Calculated properties

TeAsCl (P63mc), +2.4% uniaxial strain along [1-100]
functional: rVV10
calculated band gap: 0.7 eV

YSAt (P2_1/m, No. 11)
functional: DFT-r2SCAN
calculated band gap: 2.9 eV